r²SCAN run on SnZnTl₂Se₄(100) surface (I-42m), 12.0 Å film finished: ionisation energy = 5.95 eV
HSE06 run on CoLaO₃(100) surface (Pnma), 10.6 Å film finished: ionisation energy = 6.39 eV
HSE06 run on Tl₂MgSiTe₄(100) surface (I-42m), 16.7 Å film finished: ionisation energy = 5.88 eV
HSE12 run on KCs₂I₃(11-20) surface (P-3m1), 10.5 Å film finished: ionisation energy = 6.11 eV
r2SCAN+D3(BJ) run on TiS₂ (P6₃mc), two-dimensional structure, 3 layers (remark: doubtful) finished: ionisation energy = 6.08 eV
r2SCAN+rVV10 run on HNiOCl(11-20) surface (P6₃mc), 6.6 Å film finished: ionisation energy = 6.78 eV
PBEsol run on CdInSbS (R3m), (11-20) surface, 4.4 Å film finished: ionisation energy = 5.33 eV
r2SCAN+D4 run on ZnB₂C₈N₈ (P-3m1), two-dimensional structure, 2 layers finished: ionisation energy = 10.12 eV